Calculated properties

GGA-PBEsol run on MgGe3Zn2O6 (space group P3m1) (remark: doubtful: it includes the strain energy of another functional's geometry) finished: formation energy from the elements = -1.25 eV per atom
PET-OMat-S+D3(BJ) (machine-learned potential) run on ordered CdSe0.75Te0.25 (space group No. 156) finished: volume per atom = 30.2 Å3/atom